DFT results

Compound, System, Method, Remark, Quadrupole coupling constant C_Q of ¹¹⁵In [MHz], EFG asymmetry parameter η
amorphous InGaZnO4 of low density (4.75 g/cm³), "In atom (with a share of the trapped electrons; neighbours O at 2.12, 2.18 and 2.30 Å; nearest metal Ga at 3.04 Å; 1.62 Å from the defect) at an O vacancy (charge 0; the missing O was bonded to 3 In and 1 Ga; nearest metals In at 1.6 Å, In at 2.2 Å, In at 2.5 Å, Ga at 2.6 Å and Zn at 3.4 Å)", HSE06 on r2SCAN geometries, "such values missed their lab check, which had only other elements; a learned potential made the glass", -404, 0.75